formula & space group & theory & result \\
\hline
BaC4O4 & I4/mcm & DFT-r2SCAN & hole effective mass in the ab plane 6.0 m_0; hole effective mass along the c axis 1.4 m_0 \\
LaAuGa5 & P4/mmm & DFT-r2SCAN & orbital-resolved DOS at EF for La 5d (eV⁻¹ per La atom) 0.38; orbital-resolved DOS at EF for La 4f (eV⁻¹ per La atom) 0.18; orbital-resolved DOS at EF for Au 5d (eV⁻¹ per Au atom) 0.10; orbital-resolved DOS at EF for Ga 4s (eV⁻¹ per Ga atom) 0.084; orbital-resolved DOS at EF for Ga 4p (eV⁻¹ per Ga atom) 0.30 \\
Zr3NbAl8 & R3m & DFT-r2SCAN & first-neighbor distance r(Al–Al) 2.62 Å; first-neighbor distance r(Zr–Al) 3.04 Å; first-neighbor distance r(Nb–Al) 3.07 Å \\
Tl2Bi2NpS6 & C2/m & r²SCAN+rVV10 & ΔEf -0.9 eV/atom \\